Relaxed structures from a DFT study of a Si vacancy near the interface of SiO2 on Si(111)

They can include metastable forms and reference structures, such as a clean host or a free molecule. Learned potentials proposed many of the starting structures, and made any amorphous part.

A periodic cell (H6O85Si181, charge -1, net moment 1 μB), relaxed in HSE06:
272
Lattice="11.5491 0 0 0 13.3358 0 -0.2515 0.7446 30.4363" pbc="T T T"
Si 9.499 10.293 0.267
Si 9.719 3.581 0.606
Si 2.031 3.47 0.743
Si 0.083 7.057 0.672
Si 5.649 10.45 0.713
Si 1.869 10.566 0.747
Si 7.731 7.018 0.786
Si 3.816 7.053 0.776
Si 3.938 0.447 0.943
Si 5.854 3.615 0.889
Si 11.47 9.363 1.335
Si 0.079 2.326 1.41
Si 1.937 5.805 1.433
Si 9.693 5.865 1.403
Si 7.628 9.324 1.395
Si 5.785 5.91 1.517
Si 3.745 9.325 1.52
Si 1.849 12.825 1.496
Si 8.185 0.173 1.612
Si 7.843 2.538 1.626
Si 5.916 12.618 1.603
Si 3.939 2.614 1.782
Si 11.421 9.343 3.712
Si 9.314 12.773 3.701
Si 11.493 2.605 3.768
Si 1.861 5.913 3.801
Si 9.602 5.94 3.78
Si 7.614 9.329 3.78
Si 1.812 12.656 3.816
Si 5.706 5.979 3.866
Si 3.752 9.31 3.859
Si 5.631 12.601 3.929
Si 7.666 2.686 3.953
Si 3.804 2.63 4.065
Si 11.336 11.6 4.44
Si 1.796 8.179 4.532
Si 9.539 8.183 4.545
Si 11.491 4.809 4.605
Si 7.649 4.911 4.643
Si 5.694 8.21 4.607
Si 1.826 1.505 4.679
Si 5.746 1.498 4.707
Si 9.57 1.553 4.682
Si 3.786 4.879 4.691
Si 3.684 11.517 4.671
Si 7.572 11.519 4.669
Si 1.821 8.157 6.904
Si 9.544 8.16 6.93
Si 11.402 11.519 6.851
Si 1.833 1.481 7.024
Si 5.719 1.476 7.041
Si 9.562 1.494 7.02
Si 3.779 4.846 7.022
Si 11.483 4.819 6.962
Si 7.642 4.856 6.987
Si 5.7 8.172 6.969
Si 3.741 11.487 7.016
Si 7.611 11.477 7.009
Si 11.467 7.045 7.733
Si 3.756 7.073 7.743
Si 1.771 10.379 7.692
Si 3.767 0.373 7.802
Si 7.639 0.359 7.793
Si 11.458 0.35 7.786
Si 1.848 3.711 7.772
Si 5.719 3.72 7.755
Si 9.554 3.724 7.761
Si 7.621 7.067 7.773
Si 5.676 10.379 7.784
Si 9.546 10.372 7.751
Si 7.628 0.331 10.136
Si 11.453 0.321 10.141
Si 1.851 3.686 10.118
Si 5.726 3.689 10.098
Si 9.552 3.697 10.104
Si -0.068 7.023 10.098
Si 3.767 7.028 10.095
Si 7.621 7.032 10.134
Si 1.795 10.333 10.064
Si 9.552 10.349 10.12
Si 5.691 10.351 10.135
Si 3.769 0.348 10.16
Si -0.088 2.563 10.87
Si 3.796 2.599 10.882
Si 7.643 2.556 10.884
Si 1.855 5.903 10.898
Si 5.681 5.899 10.893
Si 9.56 5.918 10.886
Si 3.738 9.246 10.859
Si 11.449 9.22 10.942
Si 7.627 9.251 10.917
Si 1.831 12.532 10.888
Si 5.7 12.565 10.937
Si 9.526 12.554 10.96
Si -0.08 2.538 13.212
Si 7.661 2.523 13.23
Si 3.817 2.595 13.226
Si 9.58 5.89 13.233
Si 3.747 9.211 13.204
Si 1.825 12.489 13.234
Si 1.873 5.871 13.258
Si 5.679 5.854 13.254
Si -0.11 9.184 13.32
Si 7.636 9.217 13.274
Si 5.701 12.539 13.299
Si 9.503 12.534 13.332
Si 1.885 1.421 13.829
Si 7.656 4.755 13.931
Si 5.685 8.096 13.936
Si 5.717 1.455 14.018
Si -0.054 4.75 14.013
Si 1.856 8.083 14.042
Si 3.764 11.405 14.029
Si 9.573 1.436 14.1
Si 9.503 8.061 14.144
Si 11.423 11.415 14.08
Si 3.763 4.776 14.17
Si 7.584 11.398 14.176
Si 1.931 1.364 16.111
Si 7.686 4.681 16.245
Si 5.681 8.049 16.255
Si 5.725 1.428 16.361
Si -0.018 4.726 16.361
Si 1.87 8.051 16.392
Si 3.736 11.359 16.376
Si 11.363 11.37 16.441
Si 9.612 1.42 16.488
Si 9.459 7.958 16.543
Si 3.765 4.74 16.612
Si 7.535 11.332 16.587
Si 3.802 13.604 17.018
Si 1.765 10.283 17.094
Si 0.078 13.631 17.054
Si 7.621 13.635 17.143
Si 1.809 3.456 17.158
Si 5.798 3.654 17.154
Si 9.614 3.688 17.213
Si 7.424 6.794 17.182
Si -0.047 6.938 17.168
Si 3.837 7.048 17.283
Si 5.547 10.151 17.279
Si 9.467 10.173 17.326
H 3.749 13.656 18.496
O 0.577 0.455 18.628
O 1.529 2.993 18.738
O 6.877 6.459 18.732
O 1.679 10.29 18.727
O 7.464 0.46 18.772
O 6.132 3.876 18.765
O 9.734 3.908 18.851
O 4.118 7.41 18.893
O 5.256 9.81 18.891
O 9.482 9.96 18.974
Si 1.223 1.619 19.547
Si 0.188 6.811 19.494
Si 6.566 5.151 19.673
Si 4.55 8.676 19.843
H 1.236 5.832 19.864
O 10.286 6.25 20.047
O 0.628 8.269 20.106
Si 1.643 9.54 20.146
Si 9.543 4.805 20.195
O 7.937 11.644 20.206
Si 8.041 13.25 20.157
O 2.574 1.096 20.266
O 9.573 13.707 20.325
Si 8.875 10.346 20.422
O 7.955 4.909 20.454
O 3.168 9.166 20.525
O 0.15 1.844 20.728
O 5.36 5.276 20.76
O 5.552 8.367 21.099
O 7.993 9.183 21.11
O 1.137 10.627 21.214
O 7.208 0.554 21.342
Si 10.653 0.83 21.426
O 10.068 10.662 21.442
O 10.153 4.101 21.491
O 4.767 1.43 21.612
Si 3.166 1.461 21.718
Si -0.104 11.232 22.028
O -0.151 12.844 21.968
O 2.656 2.942 22.14
Si 6.688 9.041 22.062
Si 6.064 0.881 22.389
Si 5.227 5.382 22.371
O 9.994 1.716 22.613
O 6.198 10.493 22.566
O 1.467 6.906 22.662
O 6.664 5.939 22.821
O 3.998 6.347 22.813
O 2.636 13.757 22.849
Si 10.375 3.284 22.851
H 0.764 7.417 23.064
O 5.109 4.002 23.211
O 5.634 12.917 23.208
O 0.349 3.386 23.296
O 6.679 1.966 23.401
Si 1.92 3.353 23.529
O 7.047 8.287 23.474
O 0.049 10.737 23.542
Si 2.603 6.305 23.648
Si 6.02 11.489 23.813
O 9.538 3.926 24.049
O 2.378 4.775 24.057
Si 7.012 6.8 24.129
Si 6.006 3.145 24.255
Si 2.26 0.672 24.414
O 2.295 2.263 24.657
O 8.416 6.244 24.741
O 7.352 11.589 24.729
O 0.765 13.52 24.718
O 4.824 11.055 24.789
H 9.896 13.022 24.91
O 7.167 3.97 25.014
Si 0.773 10.483 24.952
O 2.331 10.864 24.958
Si 8.629 4.663 25.133
O 2.529 7.06 25.079
O 5.845 6.549 25.244
O 0.718 8.905 25.237
O 3.325 13.24 25.349
O 5.031 2.523 25.379
Si 3.567 11.66 25.595
Si 11.139 12.945 25.673
O 0.029 11.418 26.032
Si 1.587 7.86 26.115
Si 7.557 11.944 26.295
O 7.558 13.555 26.47
O 9.268 4.532 26.61
Si 5.678 5.987 26.776
O 8.938 11.243 26.776
Si 4.9 2.877 26.957
O 5.354 4.433 27.042
O 0.47 7.025 26.96
O 11.004 13.774 27.033
O 2.569 8.571 27.182
O 6.403 11.344 27.229
O 3.803 11.471 27.183
O 8.036 8.818 27.325
O 3.39 2.735 27.505
O 7.105 6.284 27.456
O 4.468 6.782 27.451
O 10.605 9.193 27.464
O 8.323 2.438 27.704
Si 9.178 9.929 27.683
Si 7.342 1.184 27.764
O 5.855 1.83 27.766
Si 9.399 3.605 27.94
O 10.85 2.896 27.971
Si 10.963 7.697 28.005
O 4.977 9.28 27.986
Si 5.079 10.887 28.005
O 9.565 6.89 28.136
Si 8.024 7.404 28.131
Si 3.856 8.129 28.062
Si 11.264 1.37 28.315
O 1.296 1.432 28.612
Si 2.584 2.39 28.873
O 7.74 13.604 29.045
O 9.096 10.291 29.239
O 9.191 4.314 29.382
O 10.337 0.748 29.506
O 0.061 7.758 29.469
O 5.154 11.403 29.519
O 2.106 3.778 29.589
O 7.42 7.67 29.584
O 3.429 7.859 29.573
H 1.688 11.286 29.69
O 3.623 1.522 29.756
H 5.504 4.293 29.84
Si 8.974 13.4 30.141

A periodic cell (H6O85Si181, charge -2), relaxed in HSE06:
272
Lattice="11.5491 0 0 0 13.3358 0 -0.2515 0.7446 30.4363" pbc="T T T"
Si 11.115 0.305 0.64
Si 9.581 3.643 0.595
Si 9.306 10.626 0.625
Si 5.509 10.375 0.735
Si 8.595 13.08 0.738
Si 3.81 0.34 0.849
Si 1.986 3.46 0.775
Si 3.766 6.902 0.763
Si 11.515 7.059 0.782
Si 1.745 10.321 0.758
Si 5.846 3.422 0.887
Si 7.588 6.892 0.873
Si 7.874 2.216 1.435
Si 11.483 2.505 1.443
Si 7.504 9.217 1.354
Si 1.699 12.573 1.431
Si 5.899 12.564 1.446
Si 1.847 5.77 1.481
Si 9.592 5.848 1.473
Si 3.668 9.154 1.513
Si 11.28 9.364 1.482
Si 5.692 5.718 1.576
Si 3.871 2.487 1.767
Si 9.454 12.55 3.523
Si 7.686 2.467 3.796
Si 11.438 2.499 3.82
Si 1.845 5.804 3.845
Si 9.562 5.835 3.831
Si 7.572 9.216 3.751
Si 11.407 9.226 3.828
Si 1.772 12.505 3.799
Si 5.673 12.49 3.793
Si 5.675 5.827 3.906
Si 3.726 9.174 3.856
Si 3.79 2.493 4.053
Si 11.329 11.47 4.549
Si 9.549 1.312 4.612
Si 1.804 1.376 4.642
Si 5.75 1.357 4.64
Si 7.631 4.7 4.588
Si 11.462 4.707 4.631
Si 1.784 8.057 4.58
Si 5.677 8.079 4.605
Si 9.488 8.078 4.575
Si 3.722 11.417 4.593
Si 7.634 11.436 4.566
Si 3.756 4.735 4.711
Si 7.621 4.718 6.946
Si 1.81 8.05 6.94
Si 9.508 8.06 6.949
Si 7.602 11.379 6.928
Si 11.418 11.4 6.916
Si 1.809 1.368 7
Si 5.713 1.365 6.987
Si 9.541 1.373 6.964
Si 3.755 4.728 7.038
Si 11.458 4.718 6.981
Si 5.677 8.065 6.964
Si 3.733 11.387 6.958
Si 5.703 3.599 7.742
Si 9.53 3.598 7.742
Si 11.439 6.948 7.743
Si 1.788 10.275 7.716
Si 5.672 10.289 7.743
Si 7.624 0.247 7.762
Si 3.758 0.272 7.763
Si 11.434 0.253 7.786
Si 1.822 3.598 7.772
Si 7.592 6.939 7.754
Si 3.743 6.961 7.755
Si 9.517 10.28 7.75
Si 3.756 0.266 10.131
Si 1.828 3.597 10.119
Si 5.71 3.598 10.088
Si 9.53 3.607 10.09
Si 3.753 6.939 10.103
Si 7.597 6.938 10.121
Si 11.459 6.94 10.105
Si 1.798 10.248 10.078
Si 5.676 10.273 10.105
Si 9.527 10.268 10.117
Si 7.61 13.581 10.111
Si 11.432 13.582 10.139
Si 3.779 2.515 10.874
Si 7.625 2.469 10.879
Si 11.437 2.485 10.877
Si 1.836 5.82 10.9
Si 5.665 5.809 10.897
Si 9.535 5.831 10.88
Si 11.433 9.144 10.938
Si 3.736 9.162 10.864
Si 7.603 9.166 10.906
Si 1.817 12.458 10.875
Si 5.684 12.485 10.921
Si 9.504 12.477 10.954
Si -0.103 2.482 13.218
Si 3.798 2.537 13.221
Si 7.643 2.46 13.227
Si 9.555 5.83 13.229
Si 3.739 9.147 13.208
Si 1.81 12.436 13.219
Si 1.854 5.812 13.262
Si 5.665 5.79 13.259
Si 11.423 9.125 13.318
Si 7.613 9.159 13.27
Si 5.683 12.481 13.287
Si 9.481 12.479 13.326
Si 1.866 1.365 13.828
Si 7.638 4.691 13.942
Si 5.697 1.397 14.014
Si -0.079 4.698 14.014
Si 1.842 8.028 14.049
Si 5.671 8.035 13.951
Si 3.745 11.349 14.019
Si 9.553 1.38 14.108
Si 9.481 8.007 14.139
Si 11.407 11.365 14.064
Si 3.745 4.721 14.174
Si 7.564 11.346 14.176
Si 1.913 1.337 16.11
Si 7.668 4.645 16.261
Si 5.669 8.021 16.273
Si 5.699 1.398 16.357
Si -0.043 4.702 16.36
Si 1.857 8.024 16.405
Si 3.714 11.328 16.364
Si 11.35 11.35 16.422
Si 9.591 1.393 16.5
Si 9.438 7.931 16.543
Si 3.752 4.722 16.621
Si 7.52 11.316 16.595
Si 3.78 13.569 17.016
Si 1.792 3.442 17.141
Si 1.741 10.262 17.095
Si 0.06 13.61 17.058
Si 5.775 3.623 17.166
Si 9.599 3.662 17.235
Si 7.408 6.761 17.2
Si -0.067 6.914 17.167
Si 7.593 13.625 17.161
Si 3.828 7.037 17.316
Si 5.529 10.138 17.274
Si 9.46 10.157 17.313
H 3.728 13.605 18.495
O 0.56 13.777 18.633
O 1.498 2.992 18.72
O 1.629 10.296 18.729
O 7.42 0.494 18.789
O 6.1 3.84 18.78
O 6.865 6.418 18.751
O 9.728 3.888 18.876
O 4.12 7.422 18.924
O 5.22 9.832 18.89
O 9.515 9.972 18.965
Si 1.2 1.623 19.536
Si 0.14 6.81 19.495
Si 6.534 5.113 19.692
H 1.178 5.831 19.891
Si 4.52 8.713 19.861
O 10.227 6.258 20.034
O 0.578 8.273 20.1
Si 1.592 9.547 20.148
O 7.941 11.666 20.146
O 2.563 1.123 20.245
Si 9.519 4.797 20.212
Si 8.026 13.273 20.159
O 9.553 13.749 20.315
Si 8.876 10.373 20.392
O 7.926 4.851 20.47
O 3.119 9.178 20.52
O 0.131 1.869 20.713
O 5.308 5.252 20.759
O 7.972 9.212 21.05
O 5.512 8.488 21.144
O 1.089 10.626 21.228
O 7.229 0.526 21.396
Si 10.63 0.867 21.423
O 4.8 1.441 21.521
O 10.168 4.152 21.524
O 10.031 10.698 21.451
Si 3.202 1.502 21.671
Si -0.138 11.267 22.039
O -0.172 12.878 21.952
O 2.747 3 22.101
Si 6.707 9.128 22.061
Si 6.041 0.891 22.385
Si 5.192 5.422 22.374
O 9.97 1.764 22.605
O 1.439 6.938 22.599
O 6.349 10.595 22.634
O 6.646 6.02 22.709
O 3.955 6.387 22.817
O 2.694 13.806 22.815
Si 10.441 3.308 22.862
H 0.683 7.387 22.977
O 0.438 3.273 23.223
O 5.563 12.946 23.208
O 5.106 4.066 23.259
O 6.6 1.972 23.423
O 7.096 8.344 23.439
Si 1.999 3.373 23.498
Si 2.543 6.359 23.636
O -0.001 10.81 23.565
Si 6.048 11.576 23.88
O 2.328 4.825 24.039
Si 7.048 6.839 24.028
O 9.757 4.011 24.125
Si 6.047 3.214 24.273
Si 2.337 0.719 24.387
O 2.455 2.311 24.625
O 8.471 6.309 24.607
O 0.816 13.624 24.637
O 7.307 4.027 24.823
O 4.828 11.04 24.778
O 2.31 10.906 24.912
O 7.308 11.842 24.863
H 9.921 13.15 24.865
Si 0.734 10.602 24.98
Si 8.713 4.758 25.082
O 5.848 6.553 25.092
O 2.355 7.129 25.052
O 0.62 9.047 25.341
O 3.365 13.245 25.325
O 5.215 2.723 25.56
Si 3.565 11.657 25.574
Si 11.172 13.125 25.62
O 0.048 11.605 26.04
Si 1.484 7.944 26.147
Si 7.533 12.025 26.469
O 9.175 4.708 26.62
Si 5.801 6.229 26.691
O 8.927 11.297 26.845
O 11.049 0.733 26.899
O 7.568 13.572 26.897
O 0.342 7.183 27.021
Si 5.271 3.184 27.121
O 5.917 4.678 27.109
O 7.103 7.019 27.167
O 2.526 8.565 27.209
O 3.757 11.423 27.157
O 4.427 6.772 27.302
O 6.343 11.313 27.265
O 8.624 2.436 27.721
O 3.793 3.284 27.721
O 11.041 3.255 27.769
O 10.611 9.432 27.8
O 1.651 1.845 27.879
Si 9.512 3.756 27.902
Si 0.053 1.752 28.019
O 6.109 2.121 27.997
Si 3.821 8.065 28.046
O 4.929 9.228 27.996
Si 5.014 10.84 28.017
Si 7.53 1.329 28.105
Si 10.91 7.861 28.134
Si 9.275 10.315 28.084
O 9.488 7.099 28.173
O 8.05 9.262 28.208
Si 7.98 7.66 28.328
Si 2.755 2.628 28.762
O 11.154 1.182 29.44
O 9.267 4.429 29.35
O 9.373 11.165 29.432
O 3.441 7.678 29.546
O 5.017 11.338 29.53
O 7.836 14.01 29.533
O 2.041 3.821 29.614
O 0.02 7.747 29.587
O 3.494 1.523 29.678
O 7.25 7.285 29.693
H 1.52 11.008 29.701
H 5.394 4.233 29.849

A periodic cell (H6O85Si181, charge -2), relaxed in HSE06:
272
Lattice="11.5491 0 0 0 13.3358 0 -0.2515 0.7446 30.4363" pbc="T T T"
Si 9.54 3.549 0.602
Si 7.799 13.118 0.591
Si 11.327 13.253 0.614
Si 3.737 6.824 0.747
Si 5.583 10.269 0.747
Si 9.63 11.312 0.72
Si 3.799 0.386 0.802
Si 1.861 3.383 0.791
Si 11.472 7.074 0.802
Si 1.864 10.223 0.777
Si 5.775 3.472 0.867
Si 7.614 6.986 0.906
Si 7.742 2.197 1.395
Si 11.387 2.256 1.419
Si 7.709 9.368 1.353
Si 1.882 12.479 1.438
Si 1.787 5.722 1.48
Si 9.571 5.797 1.484
Si 3.743 9.05 1.528
Si 11.32 9.428 1.48
Si 5.694 12.473 1.504
Si 5.709 5.751 1.564
Si 3.818 2.506 1.757
Si 9.549 12.37 3.519
Si 7.589 9.161 3.728
Si 7.683 2.379 3.777
Si 11.43 2.404 3.796
Si 1.847 5.742 3.84
Si 9.569 5.783 3.833
Si 11.455 9.16 3.815
Si 1.834 12.438 3.809
Si 5.684 5.773 3.897
Si 3.768 9.094 3.869
Si 5.709 12.441 3.856
Si 3.787 2.443 4.045
Si 9.554 1.19 4.557
Si 1.812 1.312 4.636
Si 7.641 4.629 4.566
Si 11.464 4.63 4.607
Si 1.813 7.99 4.584
Si 5.718 8.017 4.618
Si 9.513 8.036 4.561
Si 3.761 11.339 4.616
Si 7.682 11.357 4.575
Si 11.409 11.378 4.59
Si 5.746 1.316 4.653
Si 3.765 4.683 4.704
Si 9.548 1.303 6.925
Si 7.634 4.659 6.93
Si 1.835 7.993 6.941
Si 9.532 8.012 6.935
Si 7.627 11.331 6.935
Si 11.462 11.344 6.943
Si 1.823 1.317 6.995
Si 5.724 1.321 6.997
Si 3.768 4.681 7.032
Si 11.47 4.655 6.961
Si 5.702 8.01 6.971
Si 3.765 11.33 6.976
Si 9.542 3.532 7.717
Si 5.715 3.557 7.742
Si 7.62 6.885 7.744
Si 11.457 6.891 7.728
Si 1.822 10.215 7.73
Si 9.545 10.23 7.748
Si 3.771 0.222 7.762
Si 7.639 0.2 7.761
Si 11.446 0.206 7.78
Si 1.836 3.548 7.765
Si 3.765 6.911 7.759
Si 5.704 10.234 7.752
Si 1.842 3.56 10.113
Si 5.725 3.564 10.086
Si 9.544 3.564 10.072
Si -0.074 6.9 10.092
Si 3.77 6.901 10.104
Si 7.618 6.898 10.111
Si 1.822 10.209 10.084
Si 5.699 10.236 10.11
Si 9.549 10.234 10.113
Si 7.626 13.548 10.108
Si 3.771 13.566 10.129
Si 11.446 13.551 10.133
Si 7.64 2.435 10.874
Si 3.793 2.481 10.87
Si 11.45 2.452 10.874
Si 1.85 5.785 10.893
Si 5.686 5.776 10.892
Si 9.553 5.791 10.869
Si 3.759 9.126 10.864
Si 7.627 9.129 10.901
Si 11.452 9.107 10.929
Si 1.831 12.425 10.869
Si 9.52 12.445 10.95
Si 5.7 12.453 10.918
Si 7.655 2.439 13.223
Si -0.092 2.462 13.215
Si 3.811 2.515 13.216
Si 9.57 5.808 13.22
Si 3.753 9.127 13.202
Si 1.824 12.417 13.213
Si 1.864 5.79 13.254
Si 5.682 5.771 13.252
Si -0.109 9.105 13.308
Si 7.632 9.141 13.264
Si 5.696 12.465 13.283
Si 9.497 12.461 13.322
Si 1.878 1.346 13.823
Si 7.653 4.671 13.936
Si 5.686 8.019 13.934
Si 5.709 1.381 14.017
Si -0.068 4.679 14.013
Si 1.856 8.007 14.039
Si 3.76 11.332 14.012
Si 9.563 1.362 14.108
Si 9.501 7.99 14.13
Si 11.423 11.346 14.058
Si 3.759 4.705 14.159
Si 7.577 11.332 14.169
Si 1.923 1.334 16.105
Si 5.681 8.026 16.25
Si 7.681 4.646 16.254
Si 5.708 1.404 16.364
Si -0.035 4.697 16.359
Si 1.869 8.019 16.392
Si 3.729 11.325 16.357
Si 11.368 11.353 16.416
Si 9.597 1.392 16.503
Si 9.462 7.941 16.532
Si 3.761 4.726 16.6
Si 7.528 11.324 16.587
Si 3.789 13.567 17.015
Si 1.809 3.444 17.127
Si 1.757 10.256 17.085
Si 0.068 13.615 17.057
Si 5.78 3.638 17.161
Si 9.605 3.663 17.239
Si 7.432 6.78 17.16
Si -0.053 6.911 17.167
Si 7.599 13.632 17.176
Si 3.842 7.04 17.296
Si 5.545 10.137 17.265
Si 9.47 10.174 17.299
H 3.731 13.594 18.494
O 0.558 0.456 18.634
O 1.531 2.997 18.709
O 6.886 6.468 18.712
O 1.657 10.278 18.719
O 7.421 0.514 18.803
O 6.082 3.893 18.775
O 9.719 3.894 18.881
O 4.131 7.427 18.902
O 5.245 9.827 18.882
O 9.511 10.025 18.953
Si 1.213 1.637 19.529
Si 0.16 6.803 19.496
Si 6.529 5.181 19.66
Si 4.546 8.704 19.85
H 1.2 5.823 19.885
O 10.251 6.253 20.046
O 0.604 8.265 20.101
Si 1.621 9.537 20.142
O 2.563 1.117 20.246
Si 9.503 4.81 20.211
O 7.956 11.722 20.196
Si 8.03 13.33 20.188
O 9.554 13.816 20.329
O 7.91 4.904 20.447
Si 8.888 10.419 20.388
O 3.148 9.169 20.519
O 0.148 1.915 20.704
O 5.303 5.395 20.71
O 7.982 9.254 21.03
O 5.545 8.466 21.127
O 1.121 10.625 21.213
O 7.243 0.609 21.424
Si 10.663 0.9 21.417
O 10.062 10.716 21.433
O 4.787 1.419 21.531
O 10.087 4.147 21.543
Si 3.191 1.492 21.678
O -0.127 12.897 21.889
Si 6.729 9.131 22.046
Si -0.104 11.288 22.007
O 2.731 2.987 22.11
Si 5.196 5.524 22.325
Si 6.029 0.9 22.412
O 10.047 1.766 22.644
O 1.427 6.896 22.61
O 6.294 10.568 22.635
O 6.659 6.074 22.703
O 3.964 6.467 22.835
O 2.681 13.798 22.822
Si 10.433 3.335 22.881
H 0.66 7.331 22.982
O 5.12 4.109 23.097
O 0.434 3.447 23.202
O 5.598 12.929 23.213
O 7.19 8.37 23.417
O 6.502 1.974 23.499
Si 1.994 3.408 23.497
O 0.025 10.861 23.538
Si 2.551 6.377 23.658
Si 6.041 11.548 23.889
Si 7.089 6.876 24.024
O 2.428 4.829 24.056
Si 5.964 3.303 24.214
O 9.716 3.969 24.162
Si 2.29 0.721 24.382
O 2.359 2.312 24.622
O 8.478 6.294 24.642
O 0.773 13.6 24.607
O 7.245 4.053 24.807
O 4.807 11.071 24.802
H 9.87 13.16 24.848
O 7.325 11.746 24.862
Si 0.718 10.629 24.969
O 2.296 10.925 24.963
Si 8.669 4.731 25.104
O 5.876 6.653 25.082
O 2.298 7.141 25.071
O 0.579 9.072 25.302
O 3.328 13.277 25.335
O 4.994 3.014 25.461
Si 3.55 11.694 25.604
Si 11.124 13.122 25.596
O -0.008 11.605 26.024
Si 1.427 7.989 26.148
Si 7.506 12.025 26.462
O 9.094 4.618 26.653
Si 5.788 6.397 26.687
O 7.432 13.611 26.755
O 11.029 0.739 26.869
Si 5.146 3.4 27.029
O 0.263 7.287 27.035
O 8.911 11.406 26.956
O 5.902 4.841 27.107
O 4.359 6.864 27.229
O 7.005 7.302 27.199
O 2.459 8.627 27.212
O 3.752 11.488 27.192
O 6.324 11.303 27.259
O 3.709 3.464 27.728
O 1.646 1.875 27.834
O 5.988 2.25 27.754
O 8.556 2.349 27.855
O 10.969 3.179 27.853
Si 9.44 3.685 27.948
Si 7.307 1.355 27.96
Si 0.056 1.696 28.027
Si 3.749 8.108 28.046
O 4.86 9.266 28.039
O 10.609 9.583 27.972
Si 5 10.871 28.044
O 9.412 7.253 28.109
Si 10.854 7.976 28.166
Si 9.304 10.527 28.275
Si 7.936 7.854 28.38
O 8.079 9.462 28.465
Si 2.718 2.684 28.736
O 11.257 1.019 29.429
O 9.209 4.419 29.367
O 7.255 13.967 29.383
O 3.387 7.644 29.529
O 9.465 11.515 29.524
O 3.503 1.583 29.632
O 1.948 3.804 29.627
O -0.045 7.723 29.606
O 5.059 11.346 29.562
O 7.241 7.362 29.726
H 1.636 10.929 29.718
H 5.342 4.255 29.826
